compound; system; theory; pre-recoil Cl–Ge bond distance between the kicked species and the surface [angstrom]; Bader partial charge on the recoil chlorine atom before it is kicked [e]
germanium (100) (clean p(2×2) asymmetric-dimer starting surface, HCl uptake 4.7 nm⁻²); recoil ejection of Cl from the surface, PKA: outermost Cl with 1 Cl–Ge bond to the surface, direction: outward normal, cell: 1.28 nm², temperature: 0 K; r²SCAN; 2.17; -0.52